Simulation summary

Q: What does r2SCAN+rVV10 give for a single Re adatom on monolayer 1T-ZrS2 (remark: this method missed its lab check on metal adatoms)?
A: The adatom adsorption energy, E_ads = E(slab+atom) − E(slab) − E(atom) is -4.368 eV.

Task: estimate the r2SCAN+rVV10 result for the band of the antisymmetric C-H stretch of CH3 bonded to N (one mode per cell) at the reacting site after the step N-Hf(NH2)(NEtMe)2* + NH3 → N-Hf(NH2)2(NEtMe)* + HNEtMe (earlier: Hf(NEtMe)4 binds at N-H and loses NEtMe as HNEtMe, then NH3 replaces the grafted group's NEtMe with NH2, releasing HNEtMe) on β-Si3N4(0001) surface terminated with 6.0 NH2 and 6.0 NH per nm² (cell area 1.5 nm²) (remark: the product may have lower forms).
Answer: average length of the bonds undergoing the stretching vibration 1.093 angstrom and interatomic force constant along the bond axis, from the Cartesian Hessian 29.5 eV/Å²

Q: What does rev-vdW-DF2 give for Co(CO)4* on Si-terminated CoSi2(111) precovered by N(CH3)2* at 2.7 nm⁻² (surface cell area 1.12 nm²) (remark: this method missed its lab check on clean surfaces)?
A: The surface binding energy of the adsorbate, Eb (negative if bound) is -1.98 eV and the ΔE_ads relative to the clean surface (positive = weaker adsorption) is -0.09 eV.

Task: estimate the ωB97X-D3(BJ) result for the transition state of the gas-phase protolysis Pt(CH3)2CpI + HI → Pt(CH3)CpI2 + CH4 (step 1 of the 2-step path with 2S+1 = 1).
Answer: modulus of the imaginary frequency ω‡ 980 cm⁻¹, Pt–H bond length (additional bond between the reactants) 1.93 angstrom, Mayer bond index of the additional Pt–H bond joining the two reactants 0.15 and overall charge on the first reactant's atoms by Hirshfeld (stockholder) partitioning 0.42 e